formula; system; theory; remark; Arrhenius desorption energy E_des of the gaseous product, T = 250 °C [eV]; log₁₀ of the Arrhenius prefactor for desorption of the gaseous reaction product, in s⁻¹, at 250 °C; log10 k_des (k_des in s⁻¹) for the gaseous product at 250 °C
amorphous SiO2 with 4.1 OH per nm²; reaction OH* + AcOH → OAc* + H2O (AcOH = acetic acid), 1.45 nm² cell, gas at 10 Pa; transition-state theory on r2SCAN+rVV10; "not checked against measurements; one patch of a glass that a learned potential made; the slab has a lower form"; 0.46; 15.5; 11.1